According to r2SCAN, Ca₃Zn₂P₄ (C2/m, monoclinic) has an interband ε2 (3 eV) of 10 and an interband ε2 (5 eV) of 12.
According to r2SCAN, Y₂Ru₃Al (P6₃/mmc, hexagonal) has an interband ε2 (3 eV) of 17 and an interband ε2 (5 eV) of 6.9.
According to r2SCAN, W5Si3 (I4/mcm) has an interband ε2 (3 eV) of 21 and an interband ε2 (5 eV) of 13.
According to r2SCAN, Hf₃C₂ (R-3m, rhombohedral) has an interband ε2 (3 eV) of 13 and an interband ε2 (5 eV) of 7.7.
According to r2SCAN, Cs₃Pb₄F₁₂ (Im-3m, cubic) has an interband ε2 (3 eV) of 0.10 and an interband ε2 (5 eV) of 0.82.
According to r2SCAN, LaPdGe₃ (P2/m, monoclinic) has an interband ε2 (0.5 eV) of 51, an interband ε2 (0.75 eV) of 39, an interband ε2 (1 eV) of 25, an interband ε2 (1.25 eV) of 21, an interband ε2 (1.5 eV) of 21 and an interband ε2 (2 eV) of 19.
According to r2SCAN, Ti₃ZnCN (P-3m1, trigonal) has an interband ε2 (0.5 eV) of 65, an interband ε2 (0.75 eV) of 46, an interband ε2 (1 eV) of 37, an interband ε2 (1.25 eV) of 31, an interband ε2 (1.5 eV) of 23 and an interband ε2 (2 eV) of 18.
At the r2SCAN level, Y₃Zn₄Al₂ (C2/m, monoclinic) shows an interband ε2 (3 eV) of 10 and an interband ε2 (5 eV) of 8.4.
According to r²SCAN+rVV10, Sc6SnSb5 (C2/m) has an interband ε2 (3 eV) of 14 and an interband ε2 (5 eV) of 7.3.
According to r2SCAN, FeCoPt₂ (I4/mmm, tetragonal) has an interband ε2 (3 eV) of 16 and an interband ε2 (5 eV) of 6.9.
At the r2SCAN level, LaNi₄P₃ (P4/mmm, tetragonal) shows an interband ε2 (0.5 eV) of 83, an interband ε2 (0.75 eV) of 51, an interband ε2 (1 eV) of 30, an interband ε2 (1.25 eV) of 23, an interband ε2 (1.5 eV) of 18 and an interband ε2 (2 eV) of 12.
At the r2SCAN level, NbAl₁₀ (Fd-3m, cubic) shows an interband ε2 (3 eV) of 22 and an interband ε2 (5 eV) of 7.3.
According to r²SCAN+rVV10, AuSn₄As₃ (R3m, rhombohedral) has an interband ε2 (3 eV) of 12 and an interband ε2 (5 eV) of 8.8.
According to r2SCAN, Ta₆MoOs (I4/mmm, tetragonal) has an interband ε2 (3 eV) of 20 and an interband ε2 (5 eV) of 13.
According to r2SCAN, TbMg₂ Laves phase has an interband ε2 (0.5 eV) of 106, an interband ε2 (0.75 eV) of 59, an interband ε2 (1 eV) of 34, an interband ε2 (1.25 eV) of 20, an interband ε2 (1.5 eV) of 12 and an interband ε2 (2 eV) of 10.
At the r2SCAN level, Ba2Ag3GaGe4 (P-4m2) shows an interband ε2 (0.5 eV) of 70, an interband ε2 (0.75 eV) of 36, an interband ε2 (1 eV) of 22, an interband ε2 (1.25 eV) of 14, an interband ε2 (1.5 eV) of 13 and an interband ε2 (2 eV) of 12.
According to r2SCAN, EuSn (Cmcm, orthorhombic) has an interband ε2 (0.5 eV) of 22, an interband ε2 (0.75 eV) of 14, an interband ε2 (1 eV) of 9.3, an interband ε2 (1.25 eV) of 7.5, an interband ε2 (1.5 eV) of 8.3 and an interband ε2 (2 eV) of 12.
At the r2SCAN level, FePd₅ (P-62m, hexagonal) shows an interband ε2 (0.5 eV) of 71, an interband ε2 (0.75 eV) of 72, an interband ε2 (1 eV) of 56, an interband ε2 (1.25 eV) of 42, an interband ε2 (1.5 eV) of 36 and an interband ε2 (2 eV) of 22.
According to r2SCAN, Er₃NiAl₃Ge₂ (P-62m, hexagonal) has an interband ε2 (0.5 eV) of 32, an interband ε2 (0.75 eV) of 8.4, an interband ε2 (1 eV) of 12, an interband ε2 (1.25 eV) of 20, an interband ε2 (1.5 eV) of 23 and an interband ε2 (2 eV) of 18.
According to r2SCAN, La₅Au₄Zn (P4/mmm, tetragonal) has an interband ε2 (3 eV) of 4.6 and an interband ε2 (5 eV) of 9.1.
According to r2SCAN, Dy₂Pd₂Pb (P4/mbm, tetragonal) has an interband ε2 (0.5 eV) of 48, an interband ε2 (0.75 eV) of 46, an interband ε2 (1 eV) of 40, an interband ε2 (1.25 eV) of 23, an interband ε2 (1.5 eV) of 18 and an interband ε2 (2 eV) of 17.
According to r2SCAN, PdRhTe₃ (Cmc2₁, orthorhombic) has an interband ε2 (3 eV) of 14 and an interband ε2 (5 eV) of 5.6.
According to r2SCAN, Mo₄Zn₅ (I4/mmm, tetragonal) has an interband ε2 (0.5 eV) of 44, an interband ε2 (0.75 eV) of 36, an interband ε2 (1 eV) of 34, an interband ε2 (1.25 eV) of 32, an interband ε2 (1.5 eV) of 32 and an interband ε2 (2 eV) of 23.
According to r2SCAN, Cu₆ZnGe (P-6m2, hexagonal) has an interband ε2 (3 eV) of 8.2 and an interband ε2 (5 eV) of 7.6.
At the r2SCAN level, SrPdGa4 (Cmcm) shows an interband ε2 (3 eV) of 9.5 and an interband ε2 (5 eV) of 5.0.
At the r2SCAN level, Y₂MgZrO (P4/mmm, tetragonal) shows an interband ε2 (3 eV) of 11 and an interband ε2 (5 eV) of 4.5.
According to r2SCAN, Sc₂ZrGaN (P4/mmm, tetragonal) has an interband ε2 (0.5 eV) of 6.9, an interband ε2 (0.75 eV) of 2.5, an interband ε2 (1 eV) of 10, an interband ε2 (1.25 eV) of 14, an interband ε2 (1.5 eV) of 11 and an interband ε2 (2 eV) of 30.
At the r2SCAN level, Ca₂RuAl₃ (R-3m, rhombohedral) shows an interband ε2 (0.5 eV) of 62, an interband ε2 (0.75 eV) of 35, an interband ε2 (1 eV) of 26, an interband ε2 (1.25 eV) of 22, an interband ε2 (1.5 eV) of 19 and an interband ε2 (2 eV) of 19.
At the r²SCAN+rVV10 level, BaAg2AsTe4 (I222) shows an interband ε2 (3 eV) of 11 and an interband ε2 (5 eV) of 8.1.
According to r2SCAN, NbS (I41md) has an interband ε2 (3 eV) of 14 and an interband ε2 (5 eV) of 8.7.
According to r²SCAN+rVV10, ZrTeS (P3m1) has an interband ε2 (0.5 eV) of 1.7, an interband ε2 (0.75 eV) of 9.3, an interband ε2 (1 eV) of 8.3, an interband ε2 (1.25 eV) of 9.3, an interband ε2 (1.5 eV) of 22 and an interband ε2 (2 eV) of 11.
According to r2SCAN, LaRhPdP₂ (P4/nmm, tetragonal) has an interband ε2 (0.5 eV) of 47, an interband ε2 (0.75 eV) of 30, an interband ε2 (1 eV) of 21, an interband ε2 (1.25 eV) of 19, an interband ε2 (1.5 eV) of 17 and an interband ε2 (2 eV) of 11.